Task: estimate the DFT-HSE06 result for CdPb3Se4 (space group R-3m).
Answer: theoretical band gap 0.90 eV

Task: estimate the DFT-HSE06 result for uklonskovite (NaMg(SO4)F·2H2O).
Answer: theoretical band gap 7.05 eV

In the lab, MgSiO3 (enstatite, Pbca) shows a band gap of 8.8 eV (300 K, normal-incidence specular reflectance).
Task: estimate the r2SCAN0 result for protoenstatite (magnesium metasilicate).
Answer: theoretical band gap 7.93 eV

Task: estimate the DFT-r2SCAN result for Ga2SSc2 (space group R-3m).
Answer: theoretical band gap 0.00 eV

Task: estimate the DFT-PBEsol result for OScSn (space group P4/nmm).
Answer: theoretical band gap 0.00 eV

As measured, Ir3Si5 (P21/c) has a band gap of 1.2 eV (monoclinic, 300 K, indirect).
Task: estimate the DFT-HSE06 result for Ir3Si5 (space group P21/c).
Answer: theoretical band gap 1.50 eV

Q: What does DFT-HSE06 give for O7Ti2Zn3 (space group Cmc21)?
A: The theoretical band gap is 4.23 eV.

Task: estimate the DFT-r2SCAN result for Mg2O3Zn (space group Immm).
Answer: theoretical band gap 3.63 eV